zinc blende Si0.5Ge0.5 in F-43m, #216, H(i)–Sb(Si) center, chemically ordered alloy, total spin moment of 0 μ_B in the +2 charge state and 1 μ_B in the +1 charge state, with the +1 state in a metastable geometry; DD-r²SCAN (remark: one charge is never the lowest (negative U); the pair isn't bound at some charges; such barriers missed their lab check, and real ones can be far lower); Marcus barrier height for electron trapping at the defect with charge +2: 1.05 eV; classical hole capture barrier at charge +1 from the configuration coordinate diagram: 0.65 eV; nonradiative hole capture barrier in the Marcus approximation, charge state +1 before capture: 0.61 eV
amorphous Ga-Zn oxide (Ga:Zn = 1:1), Ga atom (bonded to 5 O at 1.84 to 2.06 Å), defect-free, quenched sample 1; r²SCAN (remark: such values missed their lab check; a learned potential made the glass); ⁷¹Ga quadrupolar coupling constant C_Q: -11.1 MHz; EFG asymmetry parameter η: 0.36